Calculated properties

rhombohedral RbYO2 (space group R-3m), point defect N_O by r²SCAN with HSE06 band edges => emission FWHM at room temperature for electron capture in charge state 0 0.60 eV